First-principles data

| compound | space group | case | theory | result |
|---|---|---|---|---|
| strontium zinc silicide SrZnSi | No. 187 | - | PBEsol | density of states within about 0.2 eV of the Fermi level 0.379 states/eV per atom; mean Fermi velocity 4.194 10⁵ m/s; shear modulus (Hill average) 39.94 GPa; Young's modulus (Hill average) 96.57 GPa; elastic constant C11 131.2 GPa; elastic constant C12 35.12 GPa |
| Mg2Sn2STe3 | No. 99 | - | HSE06 | calculated smallest direct gap 0.427 eV; median energy of the optical transitions 2.092 eV |
| sodium iridium sulfide NaIrS2 | No. 164 | - | LDA | elastic Debye temperature 325.0 K |
| hafnium titanium oxide HfTi3O8 | No. 71 | +0.8% uniaxial deformation along [100] | HSE06 | electron effective mass 1.01 electron masses |
| K2CdGeO4 | No. 82 | - | PBEsol | electron effective mass 0.39 electron masses |
| AuS2Cl | No. 20 | -0.5% uniaxial deformation along [100] | TASK | electron effective mass 0.71 electron masses |
| WSnS3Se | No. 6 | - | r2SCAN+rVV10 | formation energy -0.50 eV per atom |
| CrMoB4 | P6/mmm | - | MS-PBEl | calculated band gap 0.00 eV |
| ruthenium nickel silicide RuNiSi | No. 129 | - | PBEsol | formation energy -0.45 eV per atom |
| scandium indium nitride Sc6In2N | No. 225 | +1.5% equibiaxial strain in (111) | r2SCAN-L | density of states within about 0.2 eV of the Fermi level 1.043 states/eV per atom; energy relative to the unstrained cell 4.335 meV/atom; mean in-plane stress, positive in tension 2.633 GPa |
| strontium tungsten silver oxide Sr2WAgO6 | No. 12 | - | PBEsol | formation energy -2.19 eV per atom |
| cobalt oxide CoO | No. 216 | UUDD spin arrangement | PBEsol | density of states within about 0.4 eV of the Fermi level 0.905 states/eV per atom; energy relative to the parallel start -43.12 meV per Co atom |